Computed values

We ran r2SCAN meta-GGA on As on O's site in alpha-Al2O3 (R-3c) (net spin 0 μB at charge +3 and 1 μB at charge +2, in a metastable form at charge +2) (remark: it has rearranged away from the named sites; one charge is never the lowest (negative U); such values missed their lab check) and found that its full width at half maximum of the emission band at 0 K for electron capture at charge +3 is 0.66 eV and its luminescence band width at 0 K for capture of a hole by the defect with charge +2 is 0.67 eV.
We ran DD-r2SCAN on Nb on Hf's site next to Si on Hf's site in monoclinic HfO2 (P21/c) (net spin 0 μB at charge +1 and 1 μB at charge 0) (remark: the host also self-traps holes; such values missed their lab check) and found that its luminescence band width at 0 K for capture of a hole by the defect with charge 0 is 0.57 eV.
We ran HISS on an Al atom occupying a C lattice site in 4H-SiC (P6_3mc, hexagonal) (h configuration on the C sublattice, M(q = +1) = 2 μ_B, M(q = 0) = 1 μ_B) (remark: the same atoms are lower as another defect; the spin is unsure; such values missed their lab check) and found that its luminescence band width at 0 K for capture of a hole by the defect with charge 0 is 0.41 eV.